Calculated properties

When KLaC2O6 (Cm, #8) ((001) plane strained biaxially by -1.5%) is calculated with PBEsol, the volume is 13.2 Å3/atom.
We ran GFN1-xTB (tight binding) on SnGe (I-4m2) (-1% uniaxial strain along [110]) and found that its E(ε) − E(0) is 0.775 meV/atom and its applied uniaxial stress (σ > 0 for tension) is -1.218 GPa.
We ran PBE+D3(BJ) on LaTeCl (P6_3mc, #186) and found that its static ε_r is 13.0.
We ran MACE-MPA-0 (machine-learned potential) on SnHfSi2O8 (Pmmm, #47) and found that its volume is 10.5 Å3/atom.
When Ba2TiO4 (I4/mmm, #139) is calculated with PBE, the wavenumber of the lowest-lying optical phonon at the Brillouin zone centre (negative if imaginary) is -168.4 cm^-1, the average high-frequency dielectric constant is 5.189 and the long-wavelength refractive index n_∞ averaged over polarisation directions is 2.278. Experiment gives Ba2TiO4 (P21/c) a refractive index of 1.891 (at 589 nm, least principal value).
We ran PBE on Zr2N2O (I4/mmm, #139) and found that its static ε_r is 15.7.
When RbCl (P6_3/mmc, #194) is calculated with PBE, the mass density is 2.179 g cm⁻³, the mean nearest-neighbor separation is 3.269 angstrom, the lattice parameter a is 5.662 angstrom, the length of lattice vector c is 6.638 angstrom and the average distance from the Cl site to its 5 nearest neighbors is 3.289 angstrom. When RbCl (NaCl type, Fm-3m) is measured, the density is 2.76 g/cm³.
When Mg2CdGe3O6 (Cm) (at 3 GPa) is calculated with PBEsol, the longest Ge bond length in the first coordination shell is 2.132 angstrom and the relative volume change is -6.847 %.
When NiCo3 (Pm-3m, #221) is calculated with PET-OMat-S (machine-learned potential), the isotropic aggregate V_P is 5.818 km/s, the polycrystalline transverse sound velocity is 3.255 km/s and the θ_D from elastic constants is 487.7 K.
When BiCuSeO (P4/nmm, #129) (external pressure of 8 GPa) is calculated with PET-OMat-S+D3(BJ) (machine-learned potential) (remark: without LO-TO splitting), the highest-frequency Γ mode without LO–TO splitting is 467 cm^-1.
When In2GaAl2P5 (Cm) is calculated with PBEsol, the volume is 22.2 Å3/atom.
When Al3AsSb2 (Imm2) is calculated with PBE, the wavenumber of the lowest-lying optical phonon at the Brillouin zone centre (negative if imaginary) is 66.15 cm^-1.